Computed values

| Formula | Symmetry | Case | Method | Remark | Ionization potential [eV] | measured |
|---|---|---|---|---|---|---|
| ordered In<sub>0.5</sub>Al<sub>0.5</sub>N | P3m1 | (11-20) surface, 5.0 Å film | PBE0@PBE | - | 6.35 | - |
| CuPt-ordered InSb<sub>0.5</sub>As<sub>0.5</sub> | - | (11-20) surface, 4.4 Å film | PBEsol | - | 4.96 | - |
| ordered Sn<sub>0.5</sub>Si<sub>0.5</sub>O<sub>2</sub> | Cmmm | (010) surface, 9.7 Å film | PBE | - | 6.92 | - |
| corundum-type indium(III) oxide | R-3c | (10-11) surface, 6.9 Å film | HSE06@PBE | - | 9.06 | In2O3 (Ia-3): ionisation energy = 8.15 eV |
| WSeTe | R3m | sheet, 1 layer | r²SCAN+D3(BJ) | doubtful | 4.73 | - |
| GST124 | R3m | sheet, 2 layers | optB88-vdW | doubtful | 5.23 | - |
| Ga<sub>3</sub>AlP<sub>2</sub>As<sub>2</sub> | Cm | (010) surface, 5.9 Å film | PBEsol | - | 5.29 | - |
| alpha-quartz SiO2 | P3121 | (0001) surface, 9.2 Å film | HSE06@PBE | - | 9.79 | SiO2 (amorphous): ionisation energy = 9.4 eV |